Calculated properties

N12 predicts that N substituting for O (next to 2 Ge) in YAlGeO5 (Pbam) (1 in 20) (remark: doubtful: it includes the strain energy of another functional's geometry) has a substitution energy of 5.4 eV.
PBEsol gives a neutral Sc-on-V antisite in ScV2B6 (P6/mmm) (27-atom cell, from the pure elements) a defect formation energy of -0.3 eV.